Relaxed structures from a DFT study of Li on Ga's site next to interstitial H in GaN (P63mc)

They can include metastable forms and reference structures, such as a clean host or a free molecule. Learned potentials proposed many of the starting structures, and made any amorphous part.

A periodic cell (Ga149HLiN150, charge -1), relaxed in r2SCAN:
301
Lattice="15.919 0 0 -7.9595 13.7863 0 0 0 15.5531" pbc="T T T"
Ga 6.368 1.839 -0.001
Ga 9.55 1.839 -0.001
Ga 7.959 4.596 -0.001
Ga -3.186 7.353 -0.001
Ga 3.184 7.353 -0.001
Ga 6.368 7.352 -0.001
Ga 9.55 7.352 -0.001
Ga -4.777 10.109 -0.001
Ga 4.775 10.109 -0.001
H -0.001 1.838 1.121
N 3.187 1.839 1.954
N 6.371 1.841 1.956
N 9.547 1.841 1.956
N 12.731 1.839 1.954
N -1.595 4.599 1.954
N 1.594 4.599 1.954
N 4.775 4.596 1.954
N 7.959 4.597 1.955
N 11.142 4.596 1.954
N -3.188 7.355 1.956
N -0.001 7.353 1.952
N 3.187 7.355 1.956
N 6.368 7.352 1.955
N 9.55 7.352 1.955
N -4.777 10.106 1.956
N -1.593 10.11 1.953
N 1.592 10.11 1.953
N 4.775 10.106 1.956
N 7.959 10.11 1.954
N -6.367 12.864 1.954
N -3.184 12.867 1.952
N -0.001 12.868 1.953
N 3.183 12.867 1.952
N 6.365 12.864 1.954
N -0.001 1.838 2.132
Ga 1.631 0.896 2.614
Ga 4.777 0.921 2.585
Ga 7.959 0.92 2.591
Ga 11.14 0.921 2.585
Ga 14.286 0.896 2.614
Ga -0.001 3.723 2.613
Ga 3.18 3.675 2.586
Ga 6.366 3.677 2.59
Ga 9.551 3.677 2.59
Ga 12.738 3.675 2.586
Ga -1.596 6.434 2.585
Ga 1.594 6.434 2.585
Ga 4.776 6.433 2.59
Ga 7.959 6.434 2.591
Ga 11.142 6.433 2.59
Ga -3.185 9.191 2.591
Ga -0.001 9.19 2.588
Ga 3.184 9.191 2.591
Ga 6.368 9.191 2.59
Ga 9.55 9.191 2.59
Ga -4.777 11.945 2.585
Ga -1.594 11.949 2.588
Ga 1.592 11.949 2.588
Ga 4.776 11.945 2.585
Ga 7.959 11.952 2.586
N 4.777 0.919 4.544
N 7.959 0.918 4.546
N 11.141 0.919 4.544
N 3.183 3.676 4.547
N 6.368 3.677 4.545
N 9.55 3.677 4.545
N 12.735 3.676 4.547
N -1.593 6.435 4.544
N 1.592 6.435 4.544
N 4.776 6.434 4.545
N 7.959 6.434 4.546
N 11.142 6.434 4.545
N -3.184 9.191 4.546
N -0.001 9.192 4.544
N 3.182 9.191 4.546
N 6.367 9.19 4.545
N 9.551 9.19 4.545
N -4.776 11.947 4.544
N -1.592 11.948 4.544
N 1.591 11.948 4.544
N 4.774 11.947 4.544
N 7.959 11.948 4.547
N 1.598 0.915 4.563
N 14.32 0.915 4.563
N -0.001 3.684 4.563
Ga -0.001 1.838 5.187
Ga 3.187 1.839 5.19
Ga 6.367 1.838 5.182
Ga 9.551 1.838 5.182
Ga 12.73 1.839 5.19
Ga -1.596 4.599 5.19
Ga 1.594 4.599 5.19
Ga 4.775 4.595 5.182
Ga 7.959 4.595 5.184
Ga 11.143 4.595 5.182
Ga -3.184 7.353 5.182
Ga -0.001 7.353 5.181
Ga 3.183 7.353 5.182
Ga 6.367 7.353 5.184
Ga 9.551 7.353 5.184
Ga -4.776 10.11 5.182
Ga -1.592 10.11 5.183
Ga 1.591 10.11 5.183
Ga 4.775 10.11 5.182
Ga 7.959 10.11 5.182
Ga -6.367 12.863 5.19
Ga -3.184 12.867 5.181
Ga -0.001 12.867 5.183
Ga 3.183 12.867 5.181
Ga 6.366 12.863 5.19
N -0.001 1.838 7.138
N 3.185 1.838 7.141
N 6.368 1.839 7.136
N 9.55 1.839 7.136
N 12.733 1.838 7.141
N -1.593 4.597 7.141
N 1.592 4.597 7.141
N 4.777 4.597 7.135
N 7.959 4.596 7.138
N 11.141 4.597 7.135
N -3.185 7.353 7.136
N -0.001 7.354 7.134
N 3.184 7.353 7.136
N 6.367 7.353 7.138
N 9.551 7.353 7.138
N -4.776 10.109 7.136
N -1.592 10.11 7.137
N 1.591 10.11 7.137
N 4.775 10.109 7.136
N 7.959 10.108 7.135
N -6.368 12.866 7.141
N -3.183 12.867 7.134
N -0.001 12.867 7.137
N 3.182 12.867 7.135
N 6.366 12.866 7.141
Ga 1.59 0.92 7.782
Ga 4.776 0.918 7.777
Ga 7.959 0.919 7.777
Ga 11.141 0.918 7.777
Ga 14.328 0.92 7.782
Ga -0.001 3.674 7.782
Ga 3.185 3.678 7.776
Ga 6.367 3.676 7.777
Ga 9.551 3.676 7.777
Ga 12.733 3.678 7.776
Ga -1.592 6.436 7.777
Ga 1.591 6.436 7.777
Ga 4.775 6.434 7.777
Ga 7.959 6.434 7.778
Ga 11.143 6.434 7.777
Ga -3.185 9.191 7.777
Ga -0.001 9.191 7.778
Ga 3.183 9.191 7.777
Ga 6.367 9.191 7.777
Ga 9.551 9.191 7.777
Ga -4.775 11.948 7.777
Ga -1.593 11.948 7.778
Ga 1.591 11.948 7.778
Ga 4.773 11.948 7.777
Ga 7.959 11.946 7.776
N 1.589 0.92 9.732
N 4.778 0.917 9.726
N 7.959 0.919 9.729
N 11.14 0.917 9.726
N 14.329 0.92 9.732
N -0.001 3.674 9.732
N 3.186 3.678 9.723
N 6.367 3.676 9.729
N 9.55 3.676 9.729
N 12.731 3.678 9.723
N -1.592 6.437 9.726
N 1.591 6.437 9.726
N 4.775 6.434 9.729
N 7.959 6.434 9.73
N 11.143 6.434 9.729
N -3.184 9.191 9.729
N -0.001 9.191 9.73
N 3.183 9.191 9.729
N 6.367 9.191 9.729
N 9.551 9.191 9.729
N -4.773 11.947 9.726
N -1.592 11.948 9.73
N 1.591 11.948 9.73
N 4.772 11.947 9.726
N 7.959 11.945 9.723
Ga -0.001 1.838 10.4
Ga 3.185 1.84 10.366
Ga 6.366 1.838 10.371
Ga 9.551 1.838 10.371
Ga 12.733 1.84 10.366
Ga -1.595 4.596 10.366
Ga 1.593 4.596 10.366
Ga 4.774 4.595 10.372
Ga 7.959 4.595 10.371
Ga 11.143 4.595 10.372
Ga -3.184 7.353 10.371
Ga -0.001 7.351 10.373
Ga 3.182 7.353 10.371
Ga 6.366 7.353 10.371
Ga 9.551 7.353 10.371
Ga -4.776 10.111 10.371
Ga -1.593 10.11 10.371
Ga 1.591 10.11 10.371
Ga 4.775 10.111 10.371
Ga 7.959 10.111 10.372
Ga -6.369 12.865 10.366
Ga -3.186 12.868 10.373
Ga -0.001 12.867 10.371
Ga 3.184 12.868 10.373
Ga 6.367 12.865 10.366
N 3.197 1.844 12.305
N 6.37 1.839 12.321
N 9.548 1.839 12.321
N 12.721 1.844 12.305
N -1.605 4.605 12.305
N 1.603 4.605 12.305
N 4.778 4.597 12.322
N 7.959 4.596 12.322
N 11.14 4.597 12.322
N -3.186 7.355 12.321
N -0.001 7.352 12.324
N 3.185 7.355 12.321
N 6.367 7.353 12.322
N 9.55 7.353 12.322
N -4.776 10.107 12.321
N -1.593 10.11 12.323
N 1.591 10.11 12.323
N 4.774 10.107 12.321
N 7.959 10.107 12.322
N -6.367 12.852 12.305
N -3.185 12.868 12.324
N -0.001 12.867 12.323
N 3.184 12.868 12.324
N 6.365 12.852 12.305
N -0.001 1.838 12.351
Ga 1.621 0.902 12.975
Ga 4.774 0.923 12.969
Ga 7.959 0.92 12.964
Ga 11.144 0.923 12.969
Ga 14.297 0.902 12.975
Ga -0.001 3.71 12.975
Ga 3.18 3.675 12.963
Ga 6.366 3.676 12.963
Ga 9.552 3.676 12.963
Ga 12.738 3.675 12.963
Ga -1.595 6.431 12.969
Ga 1.594 6.431 12.969
Ga 4.775 6.433 12.963
Ga 7.959 6.434 12.962
Ga 11.143 6.433 12.963
Ga -3.186 9.19 12.964
Ga -0.001 9.189 12.964
Ga 3.184 9.19 12.964
Ga 6.367 9.192 12.963
Ga 9.55 9.192 12.963
Ga -4.78 11.947 12.969
Ga -1.594 11.949 12.964
Ga 1.593 11.949 12.964
Ga 4.779 11.947 12.969
Ga 7.959 11.952 12.963
N 1.667 0.875 14.877
N 4.794 0.923 14.918
N 7.959 0.92 14.916
N 11.124 0.923 14.918
N 14.251 0.875 14.877
Li -0.001 1.838 14.857
N 3.187 3.679 14.913
N 6.369 3.679 14.916
N 9.548 3.679 14.916
N 12.731 3.679 14.913
N -0.001 3.764 14.877
N -1.606 6.448 14.918
N 1.604 6.448 14.918
N 4.779 6.434 14.916
N 7.959 6.434 14.914
N 11.139 6.434 14.916
N -3.186 9.19 14.916
N -0.001 9.192 14.916
N 3.184 9.19 14.916
N 6.368 9.187 14.916
N 9.549 9.187 14.916
N -4.771 11.93 14.918
N -1.592 11.948 14.916
N 1.59 11.948 14.916
N 4.769 11.93 14.918
N 7.959 11.944 14.913
Ga 3.153 1.824 15.535
Ga 12.765 1.824 15.535
Ga -1.565 4.577 15.534
Ga 1.564 4.577 15.534
Ga 4.768 4.591 15.55
Ga 11.15 4.591 15.55
Ga -0.001 7.344 15.545
Ga 7.959 10.118 15.55
Ga -6.371 12.9 15.535
Ga -3.192 12.872 15.545
Ga 3.191 12.872 15.545
Ga 6.37 12.9 15.535
Ga -1.594 10.109 15.55
Ga 1.592 10.109 15.55
Ga -0.001 12.869 15.55

A periodic cell (Ga149HLiN150, charge +1, net moment 2 μB), relaxed in HSEsol:
301
Lattice="15.8109 0 0 -7.9054 13.6926 0 0 0 15.4283" pbc="T T T"
Ga 6.335 1.834 0.003
Ga 9.474 1.834 0.003
Ga 3.202 1.853 0.014
Ga 12.607 1.853 0.014
Ga -1.559 4.545 -0.001
Ga 1.557 4.545 -0.001
Ga 4.744 4.571 0.001
Ga 7.905 4.569 0
Ga 11.065 4.571 0.001
Ga -3.163 7.299 0.002
Ga 3.161 7.299 0.002
Ga 6.324 7.299 0.001
Ga 9.485 7.299 0.001
Ga -4.742 10.027 0.005
Ga -1.579 10.039 0
Ga 1.578 10.039 0
Ga 4.741 10.027 0.005
Ga 7.905 10.023 0.004
Ga -6.33 12.73 0.029
Ga 6.329 12.73 0.029
Ga -3.155 12.779 0.003
Ga -0.001 12.779 0
Ga 3.154 12.779 0.003
H 0 1.96 1.057
N 3.163 1.828 1.941
N 6.325 1.828 1.939
N 9.485 1.828 1.939
N 12.646 1.828 1.941
N -1.582 4.565 1.944
N 1.58 4.565 1.944
N 4.741 4.564 1.939
N 7.905 4.566 1.938
N 11.068 4.564 1.939
N -3.165 7.305 1.939
N -0.001 7.303 1.939
N 3.164 7.305 1.939
N 6.324 7.303 1.939
N 9.485 7.303 1.939
N -4.745 10.041 1.94
N -1.582 10.042 1.938
N 1.581 10.042 1.938
N 4.743 10.041 1.94
N 7.905 10.043 1.941
N -6.327 12.777 1.95
N -3.164 12.781 1.94
N -0.001 12.781 1.938
N 3.163 12.781 1.94
N 6.326 12.777 1.95
N -0.001 1.834 2.066
Ga 1.613 0.899 2.596
Ga 4.751 0.913 2.577
Ga 7.905 0.913 2.573
Ga 11.058 0.913 2.577
Ga 14.197 0.899 2.596
Ga -0.001 3.703 2.614
Ga 3.161 3.66 2.58
Ga 6.325 3.655 2.573
Ga 9.485 3.655 2.573
Ga 12.648 3.66 2.58
Ga -1.584 6.396 2.571
Ga 1.583 6.396 2.571
Ga 4.743 6.391 2.573
Ga 7.905 6.39 2.573
Ga 11.066 6.391 2.573
Ga -3.161 9.128 2.573
Ga -0.001 9.128 2.571
Ga 3.159 9.128 2.573
Ga 6.323 9.125 2.575
Ga 9.486 9.125 2.575
Ga -4.736 11.861 2.58
Ga -1.579 11.866 2.572
Ga 1.578 11.866 2.572
Ga 4.734 11.861 2.58
Ga 7.905 11.859 2.592
N 1.582 0.913 4.522
N 4.742 0.914 4.513
N 7.905 0.913 4.51
N 11.068 0.914 4.513
N 14.228 0.913 4.522
N -0.001 3.658 4.537
N 3.161 3.652 4.517
N 6.324 3.652 4.51
N 9.486 3.652 4.51
N 12.649 3.652 4.517
N -1.582 6.391 4.511
N 1.581 6.391 4.511
N 4.743 6.391 4.51
N 7.905 6.391 4.51
N 11.067 6.391 4.51
N -3.163 9.13 4.51
N -0.001 9.13 4.509
N 3.161 9.13 4.51
N 6.324 9.129 4.511
N 9.486 9.129 4.511
N -4.745 11.868 4.515
N -1.582 11.868 4.509
N 1.58 11.868 4.509
N 4.743 11.868 4.515
N 7.905 11.868 4.523
Ga 6.326 1.828 5.143
Ga 9.484 1.828 5.143
Ga 4.745 4.567 5.143
Ga 7.905 4.566 5.143
Ga 11.064 4.567 5.143
Ga -3.164 7.304 5.143
Ga -0.001 7.305 5.142
Ga 3.162 7.304 5.143
Ga 6.324 7.302 5.144
Ga 9.486 7.302 5.144
Ga -4.743 10.039 5.145
Ga -1.581 10.042 5.143
Ga 1.58 10.042 5.143
Ga 4.742 10.039 5.145
Ga 7.905 10.036 5.147
Ga -3.16 12.78 5.144
Ga -0.001 12.78 5.143
Ga 3.159 12.78 5.144
Ga -0.001 1.828 5.157
Ga 3.165 1.829 5.153
Ga 12.644 1.829 5.153
Ga -1.587 4.572 5.155
Ga 1.585 4.572 5.155
Ga -6.323 12.778 5.155
Ga 6.321 12.778 5.155
N -0.001 1.826 7.094
N 3.161 1.826 7.091
N 6.325 1.827 7.08
N 9.485 1.827 7.08
N 12.648 1.826 7.091
N -1.582 4.566 7.091
N 1.58 4.566 7.091
N 4.745 4.566 7.081
N 7.905 4.565 7.081
N 11.065 4.566 7.081
N -3.164 7.304 7.081
N -0.001 7.304 7.08
N 3.162 7.304 7.081
N 6.324 7.303 7.082
N 9.486 7.303 7.082
N -4.744 10.041 7.082
N -1.582 10.042 7.081
N 1.58 10.042 7.081
N 4.743 10.041 7.082
N 7.905 10.039 7.083
N -6.324 12.782 7.092
N -3.161 12.78 7.081
N -0.001 12.78 7.081
N 3.16 12.78 7.081
N 6.322 12.782 7.092
Ga 1.581 0.915 7.722
Ga 4.748 0.912 7.71
Ga 7.905 0.913 7.712
Ga 11.062 0.912 7.71
Ga 14.229 0.915 7.722
Ga -0.001 3.654 7.72
Ga 3.166 3.656 7.711
Ga 6.325 3.653 7.712
Ga 9.484 3.653 7.712
Ga 12.644 3.656 7.711
Ga -1.582 6.396 7.714
Ga 1.58 6.396 7.714
Ga 4.743 6.392 7.713
Ga 7.905 6.39 7.713
Ga 11.067 6.392 7.713
Ga -3.162 9.128 7.713
Ga -0.001 9.129 7.713
Ga 3.16 9.128 7.713
Ga 6.323 9.127 7.714
Ga 9.487 9.127 7.714
Ga -4.739 11.864 7.711
Ga -1.58 11.866 7.713
Ga 1.578 11.866 7.713
Ga 4.737 11.864 7.711
Ga 7.905 11.862 7.71
N 4.749 0.91 9.649
N 11.061 0.91 9.649
N 3.165 3.657 9.648
N 12.644 3.657 9.648
N 7.905 11.861 9.649
N 1.579 0.915 9.672
N 7.905 0.912 9.651
N 14.23 0.915 9.672
N -0.001 3.65 9.666
N 6.324 3.652 9.652
N 9.485 3.652 9.652
N -1.581 6.394 9.652
N 1.58 6.394 9.652
N 4.743 6.392 9.652
N 7.905 6.391 9.653
N 11.067 6.392 9.652
N -3.162 9.128 9.652
N -0.001 9.128 9.653
N 3.16 9.128 9.652
N 6.323 9.128 9.654
N 9.487 9.128 9.654
N -4.739 11.864 9.651
N -1.581 11.866 9.653
N 1.579 11.866 9.653
N 4.737 11.864 9.651
Ga -0.001 1.833 10.294
Ga 3.177 1.834 10.262
Ga 6.328 1.828 10.281
Ga 9.481 1.828 10.281
Ga 12.632 1.834 10.262
Ga -1.588 4.571 10.277
Ga 1.587 4.571 10.277
Ga 4.747 4.568 10.283
Ga 7.905 4.566 10.283
Ga 11.063 4.568 10.283
Ga -3.163 7.304 10.284
Ga -0.001 7.304 10.286
Ga 3.162 7.304 10.284
Ga 6.324 7.302 10.283
Ga 9.486 7.302 10.283
Ga -4.742 10.037 10.282
Ga -1.581 10.04 10.284
Ga 1.579 10.04 10.284
Ga 4.74 10.037 10.282
Ga 7.905 10.034 10.283
Ga -6.323 12.766 10.263
Ga -3.159 12.778 10.282
Ga -0.001 12.78 10.283
Ga 3.157 12.778 10.282
Ga 6.321 12.766 10.263
N 3.185 1.836 12.205
N 6.328 1.829 12.222
N 9.481 1.829 12.222
N 12.625 1.836 12.205
N -1.594 4.572 12.212
N 1.593 4.572 12.212
N 4.746 4.566 12.224
N 7.905 4.566 12.223
N 11.064 4.566 12.224
N -3.165 7.304 12.224
N -0.001 7.301 12.226
N 3.163 7.304 12.224
N 6.324 7.303 12.223
N 9.485 7.303 12.223
N -4.743 10.037 12.224
N -1.581 10.041 12.224
N 1.58 10.041 12.224
N 4.741 10.037 12.224
N 7.905 10.038 12.225
N -6.322 12.756 12.209
N -3.162 12.78 12.224
N -0.001 12.78 12.223
N 3.161 12.78 12.224
N 6.32 12.756 12.209
N -0.001 1.824 12.285
Ga 1.63 0.89 12.757
Ga 14.179 0.89 12.756
Ga 4.732 11.856 12.85
Ga 4.758 0.912 12.85
Ga 7.905 0.913 12.853
Ga 11.052 0.912 12.85
Ga -0.001 3.718 12.859
Ga 3.166 3.661 12.854
Ga 6.326 3.655 12.855
Ga 9.484 3.655 12.855
Ga 12.643 3.661 12.854
Ga -1.586 6.396 12.861
Ga 1.584 6.396 12.861
Ga 4.744 6.392 12.855
Ga 7.905 6.39 12.855
Ga 11.066 6.392 12.855
Ga -3.16 9.126 12.854
Ga -0.001 9.127 12.856
Ga 3.159 9.126 12.854
Ga 6.322 9.124 12.855
Ga 9.487 9.124 12.855
Ga -4.734 11.856 12.85
Ga -1.579 11.864 12.854
Ga 1.577 11.864 12.854
Ga 7.905 11.856 12.852
Li -0.001 1.785 14.504
N 1.754 0.808 14.714
N 14.055 0.807 14.714
N 4.757 0.91 14.792
N 7.905 0.911 14.793
N 11.053 0.91 14.792
N -0.001 3.678 14.773
N 3.163 3.655 14.794
N 6.324 3.654 14.796
N 9.486 3.654 14.796
N 12.647 3.655 14.794
N -1.587 6.389 14.799
N 1.585 6.389 14.799
N 4.743 6.392 14.795
N 7.905 6.392 14.794
N 11.066 6.392 14.795
N -3.162 9.13 14.794
N -0.001 9.126 14.795
N 3.16 9.13 14.794
N 6.322 9.127 14.795
N 9.487 9.127 14.795
N -4.738 11.864 14.793
N -1.581 11.866 14.795
N 1.58 11.866 14.795
N 4.737 11.864 14.793
N 7.905 11.858 14.796
Ga -0.001 7.297 15.426

A periodic cell (Ga149HLiN150, net moment 1 μB), relaxed in HSEsol:
301
Lattice="15.8109 0 0 -7.9054 13.6926 0 0 0 15.4283" pbc="T T T"
Ga 6.321 1.827 0
Ga 9.476 1.833 0.002
Ga 12.614 1.865 0.019
Ga 7.899 4.565 0
Ga 11.063 4.575 0
Ga -3.166 7.308 0.001
Ga 3.161 7.299 0
Ga 6.322 7.298 0
Ga 9.483 7.301 0
Ga -4.741 10.036 0.001
Ga 1.58 10.04 -0.001
Ga 4.744 10.029 0.002
Ga 7.912 10.033 0
Ga 6.341 12.73 0.019
Ga -0.002 12.78 -0.001
Ga 3.161 12.78 0.002
H 0.072 1.868 1.079
N 3.162 1.824 1.939
N 6.327 1.827 1.94
N 9.486 1.828 1.94
N 12.647 1.831 1.945
N -1.585 4.57 1.943
N 1.58 4.566 1.939
N 4.74 4.563 1.939
N 7.904 4.565 1.939
N 11.066 4.565 1.941
N -3.167 7.305 1.941
N -0.001 7.304 1.938
N 3.164 7.305 1.94
N 6.323 7.302 1.939
N 9.484 7.302 1.94
N -4.744 10.037 1.941
N -1.581 10.042 1.939
N 1.583 10.043 1.939
N 4.744 10.041 1.94
N 7.905 10.04 1.941
N -6.322 12.774 1.943
N -3.162 12.779 1.938
N 0.002 12.781 1.939
N 3.165 12.782 1.94
N 6.328 12.777 1.945
N 0.003 1.828 2.09
Ga 1.621 0.889 2.598
Ga 4.745 0.914 2.566
Ga 7.904 0.913 2.572
Ga 11.061 0.914 2.576
Ga 14.2 0.896 2.595
Ga 3.158 3.649 2.568
Ga -0.002 3.698 2.598
Ga 6.322 3.652 2.57
Ga 9.484 3.654 2.572
Ga 12.65 3.663 2.579
Ga -1.584 6.397 2.569
Ga 1.583 6.392 2.566
Ga 4.742 6.388 2.57
Ga 7.904 6.389 2.572
Ga 11.066 6.392 2.572
Ga -3.162 9.129 2.572
Ga 0 9.129 2.568
Ga 3.161 9.128 2.572
Ga 6.325 9.126 2.572
Ga 9.487 9.126 2.572
Ga -4.74 11.861 2.569
Ga -1.581 11.867 2.568
Ga 1.58 11.867 2.571
Ga 4.74 11.861 2.576
Ga 7.915 11.863 2.579
N 1.585 0.909 4.529
N 4.744 0.913 4.509
N 7.906 0.913 4.51
N 11.068 0.914 4.513
N 14.226 0.911 4.523
N -0.002 3.658 4.529
N 3.16 3.651 4.512
N 6.324 3.652 4.51
N 9.485 3.652 4.511
N 12.648 3.652 4.517
N -1.582 6.392 4.511
N 1.581 6.391 4.509
N 4.743 6.39 4.51
N 7.905 6.39 4.511
N 11.066 6.391 4.511
N -3.161 9.129 4.511
N 0.001 9.13 4.509
N 3.162 9.13 4.51
N 6.324 9.128 4.511
N 9.486 9.128 4.511
N -4.742 11.866 4.511
N -1.58 11.867 4.509
N 1.582 11.868 4.51
N 4.744 11.867 4.513
N 7.906 11.867 4.517
Ga 3.167 1.827 5.149
Ga 6.324 1.826 5.141
Ga 9.484 1.827 5.143
Ga 1.584 4.568 5.149
Ga 4.742 4.564 5.14
Ga 7.903 4.565 5.143
Ga 11.065 4.566 5.143
Ga -3.163 7.305 5.142
Ga 0 7.305 5.14
Ga 3.162 7.303 5.141
Ga 6.323 7.301 5.143
Ga 9.485 7.302 5.143
Ga -4.743 10.04 5.142
Ga -1.58 10.042 5.142
Ga 1.581 10.042 5.142
Ga 4.743 10.039 5.143
Ga 7.905 10.038 5.143
Ga -3.161 12.78 5.14
Ga 0 12.78 5.142
Ga 3.161 12.78 5.143
Ga 0.002 1.827 5.15
Ga 12.646 1.828 5.152
Ga -1.584 4.57 5.152
Ga -6.321 12.775 5.152
Ga 6.325 12.777 5.152
N 0 1.826 7.088
N 3.163 1.826 7.087
N 6.325 1.826 7.08
N 9.486 1.827 7.082
N 12.649 1.825 7.09
N -1.582 4.566 7.089
N 1.581 4.566 7.087
N 4.744 4.565 7.079
N 7.904 4.564 7.082
N 11.065 4.566 7.081
N -3.164 7.304 7.081
N 0 7.305 7.079
N 3.162 7.304 7.08
N 6.323 7.302 7.082
N 9.485 7.302 7.082
N -4.744 10.04 7.081
N -1.581 10.042 7.081
N 1.581 10.042 7.081
N 4.743 10.041 7.082
N 7.905 10.039 7.081
N -6.323 12.779 7.089
N -3.161 12.779 7.079
N 0 12.78 7.081
N 3.161 12.78 7.081
N 6.324 12.781 7.09
Ga 1.581 0.914 7.719
Ga 4.746 0.911 7.713
Ga 7.904 0.913 7.713
Ga 11.064 0.912 7.712
Ga 14.232 0.915 7.722
Ga 0 3.652 7.719
Ga 3.164 3.653 7.713
Ga 6.323 3.651 7.713
Ga 9.484 3.653 7.714
Ga 12.645 3.656 7.712
Ga -1.581 6.395 7.713
Ga 1.58 6.393 7.713
Ga 4.742 6.39 7.713
Ga 7.904 6.39 7.714
Ga 11.067 6.391 7.714
Ga -3.162 9.129 7.713
Ga 0 9.129 7.714
Ga 3.161 9.128 7.713
Ga 6.324 9.127 7.714
Ga 9.487 9.128 7.714
Ga -4.739 11.865 7.713
Ga -1.581 11.867 7.714
Ga 1.579 11.867 7.714
Ga 4.74 11.865 7.712
Ga 7.907 11.863 7.712
N 4.746 0.91 9.649
N 3.164 3.653 9.647
N 12.644 3.656 9.647
N -1.581 6.395 9.649
N 1.58 6.394 9.649
N -4.739 11.865 9.649
N 7.906 11.861 9.647
N 1.579 0.914 9.66
N 7.905 0.913 9.652
N 11.063 0.911 9.651
N 14.233 0.915 9.667
N -0.001 3.65 9.66
N 6.323 3.651 9.652
N 9.485 3.652 9.653
N 4.742 6.39 9.652
N 7.904 6.39 9.653
N 11.067 6.391 9.652
N -3.162 9.129 9.651
N 0 9.129 9.653
N 3.161 9.129 9.652
N 6.323 9.127 9.653
N 9.487 9.128 9.652
N -1.581 11.867 9.653
N 1.58 11.867 9.654
N 4.739 11.864 9.651
Ga 0.008 1.831 10.306
Ga 3.168 1.828 10.279
Ga 6.323 1.826 10.286
Ga 9.483 1.827 10.284
Ga 12.64 1.833 10.268
Ga -1.586 4.571 10.277
Ga 1.586 4.569 10.279
Ga 4.742 4.564 10.287
Ga 7.903 4.564 10.285
Ga 11.064 4.567 10.285
Ga -3.163 7.305 10.285
Ga 0 7.304 10.287
Ga 3.161 7.302 10.286
Ga 6.322 7.301 10.285
Ga 9.485 7.303 10.285
Ga -4.742 10.04 10.285
Ga -1.582 10.041 10.286
Ga 1.58 10.041 10.285
Ga 4.742 10.038 10.284
Ga 7.906 10.037 10.285
Ga -6.322 12.773 10.277
Ga -3.162 12.78 10.287
Ga -0.001 12.78 10.285
Ga 3.16 12.779 10.284
Ga 6.326 12.769 10.268
N 3.176 1.83 12.208
N 6.326 1.826 12.224
N 9.484 1.827 12.224
N 12.632 1.835 12.208
N -1.599 4.578 12.205
N 1.591 4.574 12.208
N 4.742 4.564 12.224
N 7.903 4.564 12.224
N 11.062 4.566 12.224
N -3.166 7.306 12.222
N -0.001 7.303 12.226
N 3.163 7.305 12.224
N 6.322 7.301 12.224
N 9.484 7.301 12.223
N -4.743 10.037 12.222
N -1.581 10.042 12.224
N 1.581 10.042 12.225
N 4.743 10.039 12.224
N 7.904 10.036 12.224
N -6.322 12.759 12.205
N -3.163 12.78 12.226
N 0 12.78 12.225
N 3.163 12.781 12.226
N 6.324 12.762 12.208
N 0.006 1.83 12.27
Ga 14.208 0.9 12.768
Ga 1.63 0.88 12.86
Ga 4.746 0.914 12.863
Ga 7.903 0.913 12.856
Ga 11.06 0.914 12.852
Ga 3.158 3.65 12.859
Ga -0.005 3.711 12.86
Ga 6.321 3.651 12.858
Ga 9.483 3.654 12.857
Ga 12.647 3.661 12.854
Ga -1.587 6.396 12.862
Ga 1.583 6.392 12.863
Ga 4.741 6.388 12.858
Ga 7.903 6.389 12.856
Ga 11.066 6.393 12.856
Ga -3.163 9.129 12.858
Ga -0.001 9.128 12.858
Ga 3.161 9.127 12.856
Ga 6.324 9.125 12.857
Ga 9.488 9.126 12.856
Ga -4.741 11.86 12.862
Ga -1.582 11.867 12.858
Ga 1.579 11.866 12.856
Ga 4.741 11.861 12.852
Ga 7.913 11.861 12.854
Li 0.044 1.852 14.623
N 14.042 0.805 14.713
N 1.635 0.859 14.76
N 4.753 0.915 14.799
N 7.908 0.913 14.796
N 11.061 0.914 14.795
N 3.156 3.648 14.795
N -0.02 3.726 14.76
N 6.322 3.653 14.797
N 9.484 3.655 14.797
N 12.641 3.663 14.795
N -1.595 6.407 14.798
N 1.587 6.398 14.799
N 4.743 6.388 14.797
N 7.903 6.389 14.795
N 11.063 6.394 14.795
N -3.162 9.129 14.796
N 0.001 9.131 14.796
N 3.163 9.131 14.796
N 6.325 9.125 14.797
N 9.488 9.123 14.795
N -4.736 11.847 14.798
N -1.579 11.867 14.796
N 1.584 11.869 14.797
N 4.74 11.861 14.795
N 7.912 11.855 14.795
Ga 3.127 1.81 15.415
Ga 1.55 4.542 15.415
Ga -1.562 4.564 15.42
Ga 4.731 4.558 15.426
Ga -0.001 7.298 15.423
Ga -1.582 10.041 15.426
Ga -6.315 12.797 15.42
Ga -3.167 12.781 15.423
